Relaxed structures from a DFT study of interstitial O near the interface of amorphous HfO2 on amorphous InGaZnO4

They can include metastable forms and reference structures, such as a clean host or a free molecule. Learned potentials proposed many of the starting structures, and made any amorphous part.

A periodic cell (Ga20Hf40In20O161Zn20), relaxed in r2SCAN:
261
Lattice="11 0 0 0 11 0 0 0 26.3517" pbc="T T T"
O 7.877 1.052 0.067
O 6.055 8.407 0.115
In 1.723 9.324 0.237
O 4.394 5.719 0.436
O 5.18 0.096 0.47
Ga 0.891 4.347 0.713
O 3.439 8.275 0.666
In 9.538 2.175 0.884
O 10.396 5.615 0.897
Zn 5.229 2.035 0.985
O 0.204 7.979 1.122
O 7.635 9.788 1.538
Zn 6.977 7.51 1.6
O 7.188 5.441 1.68
In 4.837 9.577 1.822
In 1.883 1.052 1.905
In 9.696 9.561 1.862
O 0.739 10.309 1.856
O 0.759 2.856 1.988
O 1.852 5.376 1.99
Zn 7.262 0.61 2.064
O 3.657 2.166 2.198
Ga 9.001 5.527 2.232
In 3.64 6.613 2.194
O 8.782 7.467 2.323
O 6.606 2.438 2.36
Ga 0.65 6.777 2.47
O 9.224 3.681 2.641
O 9.241 0.893 2.664
O 5.355 7.76 2.793
O 3.197 10.457 2.842
Zn 2.95 3.786 2.905
Zn 6.175 4.233 2.868
O 1.982 7.84 3.13
O 5.846 10.871 3.405
O 4.507 4.901 3.475
Ga 1.607 9.628 3.582
Zn 4.232 0.953 3.712
O 10.462 5.945 3.651
Zn 8.128 2.47 3.832
In 0.097 3.856 3.791
O 10.318 9.308 3.938
O 1.21 0.633 4.101
O 7.652 5.999 4.536
In 9.111 7.613 4.528
In 10.172 0.398 4.598
O 1.988 4.007 4.593
In 5.774 7.193 4.763
Ga 6.821 10.389 4.861
O 6.774 3.27 5.047
O 3.658 6.831 4.971
O 7.275 8.66 5.008
O 10.187 2.659 5.206
O 8.152 0.683 5.252
O 3.728 1.749 5.39
O 2.035 9.443 5.452
In 3.64 4.815 5.562
Ga 7.253 4.82 5.89
In 1.999 0.654 6.089
Zn 5.416 2.175 6.066
Ga 2.973 8.019 6.144
O 5.63 5.614 6.333
O 5.95 0.093 6.351
O 9.896 7.531 6.494
O 10.929 10.774 6.509
O 4.729 8.481 6.74
Zn 0.359 8.828 6.754
Ga 10.615 3.076 6.95
Ga 7.71 0.994 7.097
O 8.315 4.918 7.403
O 1.791 7.45 7.419
O 0.052 4.786 7.457
Ga 4.841 10.155 7.49
O 0.976 1.944 7.617
O 3.268 4.514 7.589
Ga 9.741 6.117 7.613
O 6.435 2.265 7.711
Zn 5.532 6.971 7.743
O 3.114 10.77 7.71
O 9.169 2.194 7.779
Zn 1.728 5.622 8.094
O 8.41 10.623 8.114
In 10.359 0.415 8.46
O 7.171 7.291 8.716
O 0.544 9.55 8.823
In 7.774 3.492 8.921
O 5.703 10.422 9.079
Zn 1.995 2.276 9.177
Ga 2.322 10.005 9.228
Ga 4.178 4.536 9.278
O 4.501 6.442 9.282
In 7.507 9.21 9.304
O 10.2 6.673 9.375
Zn 5.478 1.435 9.452
O 3.9 2.68 9.555
O 3.614 8.89 9.877
O 6.078 4.492 10.007
O 2.385 5.414 10.117
Ga 10.877 8.331 10.052
O 2.101 0.444 10.307
O 7.156 1.989 10.274
O 10.065 0.965 10.438
Ga 3.132 7.163 10.519
In 6.317 6.591 10.568
O 9.246 9.051 10.564
O 8.888 4.035 10.666
Ga 9.58 5.733 10.865
O 1.336 2.767 10.951
Ga 4.834 9.884 11.011
O 1.383 7.928 11.059
O 6.382 8.759 11.162
O 5.039 0.692 11.31
In 8.26 0.672 11.367
Zn 0.609 0.524 11.586
In 3.354 1.832 11.592
Ga 1.722 4.416 11.641
Zn 6.827 3.405 11.708
O 8.143 6.53 11.723
O 10.986 5.153 11.892
O 4.533 6.766 11.907
O 3.524 3.929 12.124
In 9.918 3.181 12.401
O 0.09 9.842 12.547
In 8.768 8.551 12.568
O 3.927 9.429 12.591
O 7.934 2.177 12.892
Ga 4.463 5.23 12.914
Ga 1.067 8.287 12.958
O 7.969 10.499 13
O 6.229 4.62 13.132
O 10.794 1.51 13.187
Zn 5.248 8.255 13.247
O 2.603 0.981 13.32
O 10.446 7.365 13.291
O 2.039 6.636 13.431
O 1.209 3.871 13.572
Zn 7.878 5.752 13.728
O 9.441 4.516 13.986
Zn 10.309 10.722 14.022
Hf 0.244 5.655 14.134
Zn 3.246 10.256 14.174
O 7.982 7.65 14.273
Hf 1.44 2.094 14.491
Hf 7.396 0.965 14.613
O 6.606 8.025 14.551
O 4.287 5.542 14.739
O 1.728 8.812 14.731
O 5.64 2.266 15.035
O 4.425 8.424 15.181
Hf 2.943 7.1 15.27
Hf 5.691 4.236 15.406
O 8.933 10.867 15.381
O 0.63 0.299 15.508
O 8.397 2.338 15.738
O 7.379 5.175 15.655
O 6.043 10.84 15.703
O 2.882 2.64 15.836
O 1.64 5.585 15.845
O 0.058 2.772 15.922
O 10.204 5.985 15.899
O 3.249 10.799 16.032
Hf 9.21 4.232 16.205
Hf 4.527 1.24 16.502
Hf 5.875 8.908 16.531
Hf 9.969 1.14 16.582
Hf 1.281 9.727 16.725
O 7.546 7.966 17.008
O 2.353 7.833 17.127
O 10.779 8.238 17.143
O 5.419 4.252 17.328
Hf 0.586 6.396 17.446
Hf 1.785 3.357 17.481
O 10.894 4.321 17.659
O 5.064 7.345 17.705
O 10.516 10.6 17.821
O 5.86 1.444 18.017
O 8.325 4.623 17.968
Hf 6.791 6.109 18.137
O 3.486 2.27 18.249
Hf 9.046 8.729 18.17
O 9.345 1.981 18.312
O 2.279 10.239 18.339
O 5.17 9.846 18.419
O 8.018 10.416 18.544
O 2.13 5.136 18.552
O 1.048 1.979 18.662
Hf 3.598 8.486 18.931
Hf 5.24 3.194 19.14
Hf 9.85 3.774 19.321
O 10.604 6.117 19.326
O 8.127 7.167 19.252
Hf 6.313 0.185 19.674
Hf 9.686 0.41 19.652
Hf 2.579 0.832 19.664
O 5.842 5.302 19.679
O 1.697 7.762 19.673
O 10.005 8.928 19.989
O 6.868 2.507 20.14
O 4.584 1.247 20.345
Hf 1.414 5.766 20.368
O 0.543 0.156 20.606
O 8.666 4.769 20.566
O 4.305 7.576 20.581
O 3.031 9.905 20.585
O 0.453 4.027 20.725
O 9.714 2.189 20.775
O 4.192 3.811 20.78
O 8.108 0.155 20.906
Hf 9.283 6.687 20.937
Hf 0.847 9.107 21.005
O 2.297 1.98 21.372
O 5.993 9.893 21.403
Hf 4.704 5.716 21.554
Hf 7.538 3.52 21.723
O 0.196 7.024 21.749
Hf 0.411 2.228 21.867
O 7.92 7.829 21.868
O 2.583 5.937 21.976
Hf 4.205 9.214 22.217
Hf 4.145 2.318 22.308
O 6.537 5.197 22.273
Hf 7.907 9.782 22.39
O 2.102 8.687 22.591
O 10.056 9.556 22.578
O 4.051 0.207 22.825
O 6.173 2.402 22.87
O 8.985 5.668 22.879
O 5.098 7.375 23.057
O 4.168 4.272 23.201
O 8.713 2.906 23.261
Hf 1.552 6.963 23.443
O 0.622 0.808 23.452
O 0.416 3.39 23.516
Hf 7.258 6.725 23.552
O 8.512 0.125 24.017
O 7.243 8.763 24.117
O 3.265 2.102 24.282
Hf 9.707 4.415 24.341
Hf 10.401 10.418 24.365
O 3.971 9.254 24.499
O 6.12 0.306 24.573
Hf 7.316 1.991 24.579
O 0.114 6.021 24.601
O 2.97 6.331 24.697
Hf 4.124 0.227 24.855
O 5.897 5.838 24.875
O 0.62 8.633 24.879
Hf 1.211 2.062 25.001
Hf 4.017 4.351 25.163
O 8.489 6.349 25.275
Hf 4.591 7.421 25.307
O 8.259 3.597 25.625
O 5.582 3.068 25.72
Hf 7.273 10.023 25.788
O 10.792 0.82 25.921
O 10.761 3.357 25.924
Hf 10.163 7.274 25.858
O 9.302 9.252 25.901
O 2.28 3.684 26.009
O 2.382 0.382 26.113
Zn 6.88 4.843 26.226

A periodic cell (Ga20Hf40In20O161Zn20, charge +1, net moment 1 μB), relaxed in r2SCAN:
261
Lattice="11 0 0 0 11 0 0 0 26.3517" pbc="T T T"
O 7.873 1.051 0.066
O 6.048 8.408 0.115
In 1.716 9.326 0.241
O 4.378 5.715 0.439
O 5.175 0.095 0.471
Ga 0.874 4.348 0.719
O 3.431 8.277 0.669
In 9.531 2.172 0.89
O 10.38 5.61 0.888
Zn 5.221 2.033 0.99
O 0.202 7.974 1.126
O 7.629 9.787 1.54
Zn 6.971 7.512 1.6
O 7.18 5.443 1.679
In 4.832 9.577 1.825
In 1.877 1.052 1.908
In 9.691 9.561 1.866
O 0.733 10.307 1.86
O 0.748 2.853 1.99
O 1.839 5.375 1.997
Zn 7.255 0.607 2.066
O 3.65 2.167 2.201
Ga 8.992 5.526 2.231
In 3.63 6.613 2.196
O 8.777 7.467 2.319
O 6.602 2.436 2.359
Ga 0.647 6.782 2.481
O 9.218 3.681 2.642
O 9.235 0.891 2.666
O 5.348 7.758 2.792
O 3.194 10.457 2.844
Zn 2.942 3.788 2.904
Zn 6.169 4.231 2.861
O 1.981 7.84 3.142
O 5.842 10.869 3.409
O 4.504 4.901 3.476
Ga 1.609 9.628 3.587
Zn 4.229 0.954 3.712
O 10.455 5.945 3.652
Zn 8.125 2.466 3.829
In 0.093 3.858 3.791
O 10.315 9.304 3.943
O 1.211 0.624 4.106
O 7.651 5.991 4.529
In 9.105 7.611 4.524
In 10.172 0.396 4.596
O 1.984 4.002 4.598
In 5.771 7.18 4.756
Ga 6.821 10.381 4.858
O 3.658 6.824 4.985
O 7.268 8.65 5.017
O 6.776 3.257 5.053
O 10.185 2.65 5.2
O 8.153 0.672 5.253
O 3.728 1.748 5.394
O 2.037 9.438 5.465
In 3.645 4.802 5.557
Ga 7.256 4.812 5.881
In 2.002 0.651 6.091
Zn 5.419 2.167 6.063
Ga 2.976 8.012 6.157
O 5.636 5.605 6.335
O 5.957 0.085 6.355
O 9.899 7.531 6.492
O 10.927 10.775 6.511
Zn 0.362 8.832 6.729
O 4.728 8.471 6.763
Ga 10.617 3.064 6.941
Ga 7.713 0.986 7.092
O 0.063 4.773 7.439
O 8.325 4.909 7.391
O 1.791 7.448 7.436
Ga 4.851 10.149 7.492
O 0.975 1.935 7.622
O 3.282 4.508 7.591
Ga 9.753 6.101 7.588
O 6.435 2.255 7.715
Zn 5.546 6.957 7.742
O 3.133 10.789 7.721
O 9.172 2.188 7.78
Zn 1.736 5.61 8.071
O 8.413 10.624 8.124
In 10.362 0.414 8.463
O 7.188 7.261 8.728
O 0.574 9.561 8.817
In 7.779 3.489 8.907
O 5.715 10.406 9.087
Zn 1.986 2.288 9.176
Ga 2.345 10.02 9.227
Ga 4.189 4.527 9.273
O 4.519 6.441 9.298
In 7.519 9.189 9.284
Zn 5.483 1.428 9.434
O 10.22 6.645 9.358
O 3.894 2.668 9.557
O 3.622 8.896 9.895
O 6.087 4.482 9.997
Ga 10.924 8.297 9.994
O 2.399 5.417 10.104
O 2.103 0.443 10.329
O 7.167 1.978 10.264
O 10.056 0.959 10.454
Ga 3.146 7.161 10.504
O 9.287 9.011 10.505
In 6.33 6.577 10.572
O 8.898 4.038 10.656
O 1.284 2.778 10.938
Ga 9.605 5.724 10.852
Ga 4.864 9.88 11.007
O 1.398 7.913 11.061
O 6.402 8.741 11.165
O 5.065 0.691 11.309
In 8.237 0.639 11.361
Zn 0.599 0.474 11.58
In 3.36 1.813 11.579
Ga 1.737 4.417 11.61
Zn 6.802 3.34 11.693
O 8.177 6.528 11.776
O 0.015 5.169 11.881
O 4.561 6.761 11.936
O 3.533 3.913 12.075
In 9.981 3.135 12.312
In 8.904 8.548 12.512
O 3.959 9.447 12.605
O 0.074 9.804 12.563
O 7.937 2.133 12.891
Ga 4.454 5.196 12.905
Ga 1.104 8.27 12.96
O 8.063 10.439 12.995
O 6.218 4.574 13.084
O 10.823 1.489 13.181
Zn 5.23 8.222 13.244
O 2.628 0.986 13.322
O 10.473 7.356 13.32
O 2.067 6.62 13.434
O 1.256 3.861 13.55
Zn 7.911 5.613 13.599
O 9.495 4.462 13.935
Zn 10.313 10.733 14.032
Hf 0.277 5.619 14.12
Zn 3.252 10.286 14.161
O 7.993 7.719 14.331
Hf 1.449 2.094 14.483
O 6.819 8.334 14.457
Hf 7.415 0.978 14.627
O 4.289 5.486 14.731
O 1.8 8.806 14.713
O 5.648 2.263 15.057
O 4.593 8.247 15.175
Hf 2.958 7.078 15.283
Hf 5.719 4.23 15.409
O 8.947 10.883 15.397
O 0.66 0.293 15.515
O 7.418 5.195 15.502
O 8.399 2.35 15.741
O 6.061 10.839 15.707
O 2.887 2.596 15.846
O 1.659 5.567 15.847
O 0.073 2.783 15.907
O 10.22 5.984 15.86
O 3.331 10.707 16.043
Hf 9.211 4.247 16.18
Hf 4.526 1.235 16.517
Hf 9.989 1.156 16.595
Hf 5.815 8.985 16.664
Hf 1.278 9.716 16.734
O 7.478 8.007 17.014
O 2.348 7.837 17.117
O 10.762 8.241 17.134
O 5.476 4.316 17.333
Hf 0.57 6.395 17.441
Hf 1.778 3.365 17.474
O 10.876 4.33 17.646
O 5.023 7.382 17.796
O 10.498 10.605 17.821
O 8.296 4.675 17.908
O 5.851 1.472 18.021
Hf 6.745 6.142 18.195
Hf 9.029 8.753 18.174
O 9.329 1.995 18.306
O 3.481 2.306 18.259
O 2.256 10.262 18.338
O 5.129 9.896 18.448
O 1.034 1.978 18.63
O 2.105 5.152 18.551
O 7.984 10.429 18.553
Hf 3.55 8.501 18.988
Hf 5.227 3.218 19.15
Hf 9.825 3.79 19.311
O 10.579 6.135 19.311
O 8.111 7.202 19.26
Hf 6.31 0.233 19.722
Hf 9.67 0.422 19.659
Hf 2.56 0.85 19.677
O 5.812 5.325 19.715
O 1.665 7.783 19.68
O 9.985 8.98 19.978
O 6.846 2.512 20.154
O 4.564 1.263 20.352
Hf 1.388 5.782 20.371
O 8.609 4.78 20.518
O 0.526 0.183 20.61
O 4.272 7.598 20.624
O 3.006 9.93 20.597
O 0.418 4.045 20.711
O 9.692 2.212 20.768
O 4.179 3.82 20.788
O 8.101 0.175 20.922
Hf 9.262 6.675 20.941
Hf 0.805 9.134 21.036
O 2.275 2.007 21.371
O 5.986 9.911 21.416
Hf 4.676 5.721 21.59
Hf 7.537 3.532 21.744
O 0.168 7.032 21.747
Hf 0.387 2.244 21.875
O 7.922 7.828 21.878
O 2.553 5.938 21.98
Hf 4.187 9.225 22.24
Hf 4.129 2.33 22.318
O 6.516 5.198 22.286
Hf 7.899 9.782 22.397
O 2.086 8.692 22.595
O 10.069 9.563 22.569
O 4.035 0.221 22.831
O 6.162 2.414 22.872
O 8.961 5.628 22.853
O 5.088 7.381 23.073
O 4.149 4.284 23.209
O 8.709 2.895 23.27
O 0.607 0.819 23.45
O 0.408 3.403 23.519
Hf 1.535 6.968 23.453
Hf 7.246 6.722 23.56
O 8.507 0.116 24.017
O 7.236 8.764 24.116
O 3.256 2.114 24.29
Hf 9.692 4.419 24.353
Hf 10.394 10.422 24.374
O 3.963 9.262 24.501
O 6.113 0.308 24.572
Hf 7.304 1.992 24.586
O 0.096 6.024 24.596
O 2.955 6.339 24.7
Hf 4.116 0.236 24.864
O 5.888 5.842 24.884
O 0.611 8.631 24.884
Hf 1.2 2.065 25.003
Hf 3.999 4.352 25.175
O 8.49 6.343 25.253
Hf 4.58 7.424 25.314
O 8.242 3.6 25.628
O 5.568 3.069 25.725
Hf 7.265 10.023 25.791
O 10.787 0.813 25.921
O 10.747 3.35 25.925
Hf 10.154 7.276 25.864
O 9.294 9.25 25.904
O 2.262 3.689 26.015
O 2.374 0.386 26.115
Zn 6.855 4.832 26.234

A periodic cell (Ga20Hf40In20O161Zn20, charge +1, net moment 1 μB), relaxed in r2SCAN:
261
Lattice="11 0 0 0 11 0 0 0 26.3517" pbc="T T T"
O 7.885 1.037 0.044
O 6.071 8.39 0.107
In 1.736 9.302 0.254
O 4.405 5.695 0.447
O 5.187 0.076 0.458
Ga 0.886 4.334 0.715
O 3.457 8.258 0.671
In 9.535 2.166 0.886
O 10.386 5.589 0.896
Zn 5.24 2.017 0.993
O 0.219 7.957 1.127
O 7.633 9.781 1.532
Zn 6.987 7.501 1.609
O 7.191 5.428 1.7
In 4.849 9.568 1.827
O 0.748 10.295 1.849
In 1.887 1.042 1.91
In 9.702 9.567 1.861
O 0.76 2.843 1.982
O 1.854 5.365 1.985
Zn 7.275 0.601 2.064
O 3.666 2.154 2.192
Ga 9.004 5.514 2.246
In 3.65 6.596 2.213
O 6.633 2.429 2.341
O 8.798 7.463 2.304
Ga 0.663 6.766 2.481
O 9.266 0.856 2.632
O 9.23 3.662 2.646
O 5.367 7.752 2.792
O 3.203 10.444 2.833
Zn 2.957 3.771 2.905
Zn 6.187 4.213 2.9
O 1.996 7.83 3.131
O 5.848 10.87 3.392
O 4.507 4.888 3.472
O 10.464 5.935 3.649
Ga 1.611 9.617 3.579
Zn 4.228 0.938 3.714
Zn 8.139 2.463 3.841
In 0.108 3.847 3.787
O 10.339 9.304 3.928
O 1.226 0.631 4.088
O 7.665 6.01 4.539
In 9.126 7.62 4.519
In 10.19 0.398 4.583
O 1.996 4.004 4.59
In 5.789 7.205 4.767
Ga 6.834 10.398 4.843
O 6.765 3.292 5.018
O 3.672 6.831 4.964
O 7.295 8.672 4.993
O 8.161 0.708 5.212
O 10.2 2.653 5.201
O 3.732 1.743 5.387
O 2.049 9.44 5.442
In 3.645 4.816 5.559
Ga 7.26 4.826 5.887
In 2.01 0.642 6.085
Zn 5.419 2.184 6.052
Ga 2.992 8.024 6.136
O 5.965 0.109 6.325
O 5.633 5.61 6.328
O 9.917 7.545 6.478
O 10.95 10.774 6.485
O 4.754 8.488 6.717
Zn 0.385 8.832 6.761
Ga 10.633 3.084 6.942
Ga 7.727 1.014 7.066
O 0.064 4.795 7.449
O 8.327 4.924 7.395
O 1.821 7.462 7.426
Ga 4.859 10.166 7.467
O 0.991 1.946 7.61
O 3.265 4.5 7.585
Ga 9.753 6.126 7.585
O 6.453 2.281 7.688
Zn 5.541 6.976 7.726
O 3.123 10.74 7.704
O 9.18 2.203 7.757
Zn 1.737 5.633 8.09
O 8.439 10.63 8.053
In 10.382 0.424 8.426
O 7.179 7.286 8.693
O 0.566 9.579 8.821
In 7.786 3.492 8.91
O 5.734 10.437 9.045
Zn 2.056 2.26 9.142
In 7.535 9.218 9.228
Ga 4.191 4.537 9.258
O 4.488 6.444 9.253
O 10.209 6.715 9.341
Ga 2.358 9.993 9.253
Zn 5.495 1.408 9.425
O 3.941 2.681 9.549
O 6.076 4.497 10.009
O 3.665 8.915 9.96
O 2.371 5.413 10.118
Ga 10.855 8.379 10.055
O 2.185 0.474 10.282
O 7.147 2.003 10.268
O 10.069 0.995 10.389
In 6.301 6.606 10.548
Ga 3.146 7.159 10.509
O 8.942 4.008 10.624
O 9.238 9.108 10.576
Ga 9.57 5.732 10.773
O 1.364 2.741 10.946
O 1.414 7.987 10.982
O 6.472 8.78 11.091
Ga 4.905 9.864 11.08
O 5.085 0.682 11.327
In 8.291 0.701 11.331
Zn 0.644 0.756 11.511
In 3.411 1.839 11.577
Ga 1.702 4.4 11.623
Zn 6.726 3.398 11.686
O 8.13 6.442 11.658
O 10.95 5.176 11.872
O 4.53 6.77 11.884
O 3.502 3.926 12.115
In 9.769 3.291 12.504
In 8.471 8.494 12.485
O 0.373 10.088 12.525
O 4.158 9.433 12.748
Ga 1.114 8.443 12.842
O 7.897 2.225 12.887
Ga 4.418 5.252 12.892
O 10.413 7.574 13.01
O 7.965 10.546 12.973
O 10.76 1.649 13.215
O 6.147 4.569 13.173
O 2.011 6.76 13.336
O 2.658 1.105 13.371
Zn 5.449 8.251 13.441
O 1.204 4.026 13.602
Zn 7.686 5.835 13.785
Hf 0.183 5.879 13.931
O 7.173 7.678 13.86
Zn 10.332 10.758 13.922
O 9.436 4.679 14.138
Zn 3.26 10.38 14.126
Hf 1.41 2.22 14.453
Hf 7.375 0.932 14.577
O 4.12 5.487 14.729
O 1.823 8.893 14.702
O 5.609 2.256 15.051
Hf 2.918 7.176 15.213
O 9.804 7.011 15.312
O 4.664 8.195 15.285
O 8.969 10.868 15.299
Hf 5.583 4.225 15.401
O 0.669 0.337 15.509
O 8.375 2.314 15.713
O 7.293 5.14 15.688
O 1.252 5.975 15.749
O 6.071 10.824 15.703
O 2.837 2.671 15.879
O 0.052 2.773 15.961
O 3.341 10.735 16.047
Hf 9.141 4.129 16.239
O 9.609 6.309 16.417
Hf 9.977 1.108 16.538
Hf 4.502 1.275 16.527
Hf 5.811 9.021 16.74
Hf 1.35 9.784 16.697
O 7.521 8.128 16.913
O 2.481 7.869 17.128
O 10.906 8.332 17.249
O 5.316 4.216 17.335
Hf 1.721 3.334 17.524
O 10.883 4.469 17.553
Hf 0.749 6.551 17.68
O 10.475 10.643 17.838
O 5.113 7.375 17.9
O 5.821 1.438 18.032
O 8.278 4.562 17.976
O 9.357 2.067 18.238
Hf 6.738 6.077 18.168
Hf 9.043 8.745 18.151
O 3.427 2.231 18.274
O 2.259 10.283 18.35
O 5.119 9.887 18.514
O 2.14 5.122 18.568
O 8.003 10.428 18.583
O 0.977 2.036 18.753
Hf 3.576 8.483 19.014
Hf 5.184 3.18 19.161
O 8.113 7.154 19.176
Hf 9.874 3.854 19.304
O 10.608 6.048 19.381
Hf 9.646 0.515 19.608
O 1.643 7.676 19.589
Hf 2.549 0.824 19.711
O 5.842 5.24 19.699
Hf 6.31 0.234 19.76
O 9.982 8.773 19.996
O 6.823 2.453 20.144
O 4.54 1.247 20.375
O 8.64 4.783 20.544
Hf 1.436 5.716 20.478
O 0.457 0.139 20.604
O 4.255 7.553 20.647
O 2.979 9.883 20.602
O 9.658 2.264 20.748
O 4.125 3.814 20.793
O 0.465 4.012 20.757
O 8.129 0.172 20.932
Hf 9.274 6.707 20.93
Hf 0.758 9.099 21.049
O 2.253 1.954 21.416
O 5.986 9.91 21.43
Hf 4.704 5.687 21.616
Hf 7.558 3.487 21.705
O 0.213 6.981 21.765
O 7.883 7.819 21.845
Hf 0.361 2.212 21.889
O 2.591 5.93 22.055
Hf 4.123 2.31 22.335
O 6.549 5.164 22.282
Hf 4.176 9.199 22.26
Hf 7.9 9.766 22.39
O 2.076 8.68 22.59
O 10.102 9.509 22.558
O 4.032 0.192 22.834
O 6.166 2.389 22.849
O 8.999 5.675 22.869
O 5.104 7.361 23.08
O 4.179 4.262 23.223
O 8.711 2.895 23.26
O 0.605 0.794 23.449
O 0.408 3.378 23.519
Hf 1.54 6.975 23.509
Hf 7.266 6.705 23.558
O 8.529 0.092 23.996
O 7.271 8.742 24.113
O 3.264 2.087 24.291
Hf 9.695 4.413 24.353
Hf 10.401 10.398 24.378
O 3.966 9.235 24.498
O 6.126 0.286 24.555
Hf 7.297 1.989 24.581
O 0.108 6.003 24.625
O 2.966 6.325 24.729
Hf 4.125 0.214 24.869
O 5.905 5.821 24.882
O 0.627 8.604 24.891
Hf 1.206 2.044 25.005
Hf 4.018 4.338 25.193
O 8.491 6.315 25.273
Hf 4.603 7.403 25.328
O 8.248 3.587 25.623
O 5.581 3.037 25.711
Hf 7.277 10.011 25.788
O 10.793 0.791 25.912
O 10.754 3.335 25.921
Hf 10.154 7.256 25.886
O 9.308 9.236 25.906
O 2.273 3.67 26.008
O 2.382 0.365 26.109
Zn 6.885 4.841 26.247
